1. BiAlO3 (11-20) (R3c)/AlSb (110) (F-43m) interface: r2SCAN+rVV10 with HSE06 band edges ΔEv (BiAlO3 relative to AlSb) -2.95 eV